α-cristobalite SiO2(101) with 4.9 NH2 per nm², band of the antisymmetric Si-C stretch of CH3 bonded to Si (mixed with the rock of CH3 bonded to Si; symmetric Si-N stretch of NH bonded to two Si; the higher in wavenumber of 2 such; one mode per cell) at the reacting site after the step N-H* + SiMe3(NMe2) → N-SiMe3* + HNMe2, 1.6 nm² cell by r2SCAN+rVV10 (remark: not checked against measurements; one of several forms of this termination; the product may have lower forms) → per-cell infrared absorption intensity for light polarized normal to the surface 0.0 km/mol
(2×1)-reconstructed Si(100) surface with each dimer atom capped by a single H, band of the scissor of CH2 bonded to C and N (mixed with the antisymmetric deformation of CH3 bonded to C; antisymmetric deformation of CH3 bonded to N; 2 modes per cell) at the reacting site after the step Si-H* + Hf(NEtMe)4 → Si-Hf(NEtMe)3* + HNEtMe, 1.2 nm² per periodic cell by rev-vdW-DF2 (remark: not checked against measurements; the product may have lower forms) → per-cell infrared absorption intensity for light polarized normal to the surface 1.7 km/mol